a single Mg adatom at a close-packed step of Ag(100) | RPBE (remark: the same calculation in r2SCAN+rVV10 missed its lab check on metal adatoms) | adatom adsorption energy at the lower step edge, referenced to the isolated atom (negative if bound) -1.400 eV
Ag/Nb(110), single adatom at a close-packed step | RPBE (remark: the same calculation in r2SCAN+rVV10 missed its lab check on metal adatoms; the slab's magnetism may be an artefact) | adatom adsorption energy at the lower step edge, referenced to the isolated atom (negative if bound) -2.610 eV
single niobium adatom at an A-type step, with its square microfacet, on Os(0001) | RPBE (remark: the same calculation in r2SCAN+rVV10 missed its lab check on metal adatoms) | adatom adsorption energy at the lower step edge, referenced to the isolated atom (negative if bound) -7.613 eV
a single Zr adatom at a B step (with a triangular microfacet) of Ti(0001) | DFT-PBEsol (remark: the same calculation in r2SCAN+rVV10 missed its lab check on metal adatoms) | adatom adsorption energy at the lower step edge, referenced to the isolated atom (negative if bound) -6.975 eV
single manganese adatom at an A-type step, with its square microfacet, on Zn(0001) | r²SCAN+rVV10 (remark: this method missed its lab check on metal adatoms; the adatom is metastable, as it's lower once it enters or rearranges the surface) | adatom adsorption energy at the lower step edge, referenced to the isolated atom (negative if bound) -2.685 eV
single gold adatom at an A-type step, with its square microfacet, on Zr(0001) | DFT-PBEsol (remark: the same calculation in r2SCAN+rVV10 missed its lab check on metal adatoms) | adatom adsorption energy at the lower step edge, referenced to the isolated atom (negative if bound) -5.174 eV
Bi/Al(100), single adatom at a close-packed step | r²SCAN+rVV10 (remark: this method missed its lab check on metal adatoms) | adatom adsorption energy at the lower step edge, referenced to the isolated atom (negative if bound) -3.245 eV
single Mg adatom at a B-type step on Mg(0001) | r²SCAN+rVV10 (remark: this method missed its lab check on metal adatoms) | adatom adsorption energy at the lower step edge, referenced to the isolated atom (negative if bound) -1.531 eV